{"formula": "bimolecular gas-phase exchange SiCl(CH3)3 + BH3 → SiH(CH3)3 + BH2Cl", "xc": "PW6B95-D3(BJ)//ωB97X-D3(BJ)", "remark": "not checked against measurements", "activation enthalpy at 298 K (from separated reactants, singlet path) [kJ/mol]": 37.5}
{"formula": "gas-phase reaction of Pt(CH3)2(CO)2 with H2 giving the oxidative-addition product PtH2(CH3)2(CO)2", "xc": "r2SCAN-D4//ωB97X-D3(BJ)", "remark": "the same calculation in ωB97M-V missed its lab check on activation energies", "activation enthalpy at 298 K (from separated reactants, singlet path) [kJ/mol]": 105.4}
{"formula": "gas-phase reaction TaF5 + SiH4 → TaHF4 + SiH3F", "xc": "ωB97M-V//PBE0-D3(BJ) in PySCF", "remark": "not checked against measurements", "activation enthalpy at 298 K (one step, from separated reactants) [kJ/mol]": 69.1}
{"formula": "gas-phase reaction SiCl3CH3 → SiCl2CH2 + HCl", "xc": "RPBE//PBE0-D3(BJ)", "remark": "the same calculation in ωB97M-V missed its lab check on main-group barriers", "activation enthalpy at 298 K (one step) [kJ/mol]": 303.5}
{"formula": "the gas-phase silylation SiH2Cl2 + Si2H6 → SiH3SiH2Cl + SiH3Cl", "xc": "CCSD(T)//ωB97X-D3(BJ)", "remark": "not checked against measurements", "activation enthalpy at 298 K (from separated reactants, singlet path) [kJ/mol]": 245.4}
{"formula": "gas-phase reaction VOCl3 + NH3 → VOCl2(NH2) + HCl", "xc": "r2SCAN-D4//PBE0-D3(BJ)", "remark": "not checked against measurements; the barrier from the reactants' complex may be much higher", "activation enthalpy at 298 K (one step, from separated reactants) [kJ/mol]": 62.5}
{"formula": "gas-phase reaction of W(CO)5 with CH3OH giving the oxidative-addition product WH(CH3O)(CO)5", "xc": "ωB97M-V//ωB97X-D3(BJ)", "remark": "this method missed its lab check on activation energies", "activation enthalpy at 298 K (from separated reactants, singlet path) [kJ/mol]": 66.5}
{"formula": "gas-phase reaction SiH2Cl2 + NH3 → SiH2Cl(NH2) + HCl", "xc": "ωB97M(2)//PBE0-D3(BJ)", "remark": "not checked against measurements; the barrier from the reactants' complex may be much higher", "activation enthalpy at 298 K (one step, from separated reactants) [kJ/mol]": 41.0}
{"formula": "gas-phase reaction HfCp2Cl2 + C6H5OH → Hf(OC6H5)CpCl2 + CpH", "case": "second reactant: a molecular model of a phenolic hydroxyl; surface modeled: an oxidised carbon mask, or a resist", "xc": "r2SCAN-D4//ωB97X-D3(BJ)", "remark": "not checked against measurements; part of the path wasn't followed, so the barrier may be higher", "activation enthalpy at 298 K (from separated reactants, singlet path) [kJ/mol]": 49.2}
{"formula": "gas-phase reaction Ru(acac)3 + HF → RuF(acac)2 + Hacac", "case": "acac: acetylacetonato", "xc": "PBE0-D3(BJ)", "remark": "not checked against measurements; the saddle lies below the separated products; the barrier from the reactants' complex may be much higher", "activation enthalpy at 298 K (one step, from separated reactants) [kJ/mol]": 79.2, "activation entropy at 298 K and 1 bar (one step, from separated reactants) [J/(mol K)]": -136}
{"formula": "gas-phase reaction Al(CH3CH(CH2)CH3)3 → AlH(CH3CH(CH2)CH3)2 + CH3C(CH2)CH3", "xc": "r2SCAN-D4//PBE0-D3(BJ)", "remark": "the same calculation in ωB97M-V missed its lab check on main-group barriers; the saddle lies below the separated products", "activation enthalpy at 298 K (one step) [kJ/mol]": 86.5}
{"formula": "the gas-phase reaction PEt3 + H2O → PEt2(OH) + C2H6", "xc": "CCSD(T)//PBE0-D3(BJ)", "remark": "not checked against measurements; the barrier from the reactants' complex may be much higher", "activation enthalpy at 298 K (one step, from separated reactants) [kJ/mol]": 312.6}
{"formula": "the gas-phase reaction WF6 + Si(NH2)4 → W(NHSi(NH2)3)F5 + HF", "case": "second reactant: a molecular model of an amino group; surface modeled: silicon nitride", "xc": "PBE0-D3(BJ)//ωB97X-D3(BJ)", "remark": "not checked against measurements; another of the model's groups binds in the highest saddle, which may lie too low", "activation enthalpy at 298 K (from separated reactants, singlet path) [kJ/mol]": 55.3}
{"formula": "gas-phase reaction SbEt3 + HF → SbEt2F + C2H6", "xc": "CCSD(T)//PBE0-D3(BJ)", "remark": "not checked against measurements; the barrier from the reactants' complex may be much higher", "activation enthalpy at 298 K (one step, from separated reactants) [kJ/mol]": 141.4}
{"formula": "gas-phase protolysis MoOCl4 + (CH3)3CNH2 → MoO((CH3)3CNH)Cl3 + HCl", "xc": "PBE0-D3(BJ)//ωB97X-D3(BJ)", "remark": "the same calculation in ωB97M-V missed its lab check on activation energies", "activation enthalpy at 298 K (from separated reactants, singlet path) [kJ/mol]": 16.4}
{"formula": "gas-phase reaction Ta(NtBu)H(NEt2)2 → Ta(NtBu)(NEt2) + HNEt2", "xc": "ωB97M-V//PBE0-D3(BJ)", "remark": "not checked against measurements; the saddle lies below the separated products", "activation enthalpy at 298 K (one step) [kJ/mol]": 247.8, "Gibbs energy of activation at 298 K and 1 bar (one step) [kJ/mol]": 248, "Gibbs energy of activation at 500 K and 1 bar (one step) [kJ/mol]": 249, "Gibbs energy of activation at 700 K and 1 bar (one step) [kJ/mol]": 251}